Formula	Symmetry	Case	Functional	Result
Al4Se3S2	C2/m	-	LDA	near-Fermi-level density of states (DOS, window half-width ≈ 0.2 eV) 0.221 states/eV per atom
Au2In3	P-3m1	-	r²SCAN+SOC	near-Fermi-level density of states (DOS, window half-width ≈ 0.2 eV) 0.356 states/eV per atom
NiAs-type CuSn	-	-	TM	near-Fermi-level density of states (DOS, window half-width ≈ 0.2 eV) 0.301 states/eV per atom; average electron speed at the Fermi level 11.33 10⁵ m/s
Ta6AlSn	Pm-3	-	BEEF-vdW	near-Fermi-level density of states (DOS, window half-width ≈ 0.2 eV) 1.347 states/eV per atom
LaSc3	P-6m2	-	HSEsol	near-Fermi-level density of states (DOS, window half-width ≈ 0.2 eV) 1.135 states/eV per atom; average electron speed at the Fermi level 2.606 10⁵ m/s
SnZr2	I4/mmm	-	HISS	near-Fermi-level density of states (DOS, window half-width ≈ 0.2 eV) 0.361 states/eV per atom; average electron speed at the Fermi level 3.543 10⁵ m/s; Voigt–Reuss–Hill shear modulus 68.98 GPa; E_Hill 173.2 GPa; elastic constant C11 182.4 GPa; elastic constant C12 105.5 GPa
Ba2BrN2	C2/c	-	PBEsol+D3(BJ)	near-Fermi-level density of states (DOS, window half-width ≈ 0.2 eV) 0.479 states/eV per atom
Pt5GaP	P4/mmm	-4.5% uniaxial strain along [110], other dimensions held	r2SCAN	near-Fermi-level density of states (DOS, window half-width ≈ 0.2 eV) 0.173 states/eV per atom; ΔE vs. the undeformed cell 46.45 meV per atom; tension-positive uniaxial stress -23.86 GPa
GeLaMoN	P4/nmm	-	HSE06	near-Fermi-level density of states (DOS, window half-width ≈ 0.2 eV) 0.147 states/eV per atom
SeTe3TiV	P3m1	-	PBEsol	near-Fermi-level density of states (DOS, window half-width ≈ 0.2 eV) 0.516 states/eV per atom; electron spin polarization in an energy window around EF 3.51 %; maximum local spin moment 1.109 μ_B
Heusler Au2InY	Fm-3m	-	HISS	near-Fermi-level density of states (DOS, window half-width ≈ 0.2 eV) 0.332 states/eV per atom
Ca2PdNiZn	Imm2	-	HSE12	near-Fermi-level density of states (DOS, window half-width ≈ 0.2 eV) 0.315 states/eV per atom
AlRu3Ta2	Cmmm	-	r²SCAN+SOC	near-Fermi-level density of states (DOS, window half-width ≈ 0.2 eV) 0.622 states/eV per atom
CsCl-type AlRh	-	-	SCAN	near-Fermi-level density of states (DOS, window half-width ≈ 0.2 eV) 0.230 states/eV per atom; average electron speed at the Fermi level 5.293 10⁵ m/s
BaBiO6Pt	P312	-0.5% uniaxial strain along [11-20]	AM05	near-Fermi-level density of states (DOS, window half-width ≈ 0.2 eV) 0.870 states/eV per atom
Al2NOSc4Zr2	I4/mmm	-	PBEsol	near-Fermi-level density of states (DOS, window half-width ≈ 0.2 eV) 0.651 states/eV per atom; Voigt–Reuss–Hill shear modulus 72.53 GPa; E_Hill 182.5 GPa; elastic constant C11 231.8 GPa; elastic constant C12 63.41 GPa; elastic constant C13 77.86 GPa
PtAg3	Pm-3m	+1% uniaxial strain along [111]	r2SCAN	near-Fermi-level density of states (DOS, window half-width ≈ 0.2 eV) 0.285 states/eV per atom; average electron speed at the Fermi level 9.864 10⁵ m/s; ΔE vs. the undeformed cell 0.762 meV per atom; tension-positive uniaxial stress 1.474 GPa
BaPt4Cd	F-43m	+1% biaxial strain in the (001) plane	r²SCAN-L	near-Fermi-level density of states (DOS, window half-width ≈ 0.2 eV) 0.737 states/eV per atom; ΔE vs. the undeformed cell 1.765 meV per atom; average of the two in-plane principal stresses (tension taken as positive) 1.476 GPa
CdGaZr4	I422	-1% uniaxial strain along [110]	PBEsol	near-Fermi-level density of states (DOS, window half-width ≈ 0.2 eV) 1.058 states/eV per atom; ΔE vs. the undeformed cell 0.827 meV per atom; tension-positive uniaxial stress -0.866 GPa
CGe3SnTi3	P3m1	-	PBEsol+SOC	near-Fermi-level density of states (DOS, window half-width ≈ 0.2 eV) 0.730 states/eV per atom
BaCu2Mg2	I4/mmm	-	HSE12s	near-Fermi-level density of states (DOS, window half-width ≈ 0.2 eV) 0.479 states/eV per atom
GaSc2Zn	Fm-3m	-	rVV10	near-Fermi-level density of states (DOS, window half-width ≈ 0.2 eV) 0.714 states/eV per atom; average electron speed at the Fermi level 2.915 10⁵ m/s
AuCaCu4	F-43m	-	HSE06	near-Fermi-level density of states (DOS, window half-width ≈ 0.2 eV) 0.376 states/eV per atom
Ge4Ir3Pt	P4/mmm	-	PBEsol	near-Fermi-level density of states (DOS, window half-width ≈ 0.2 eV) 0.664 states/eV per atom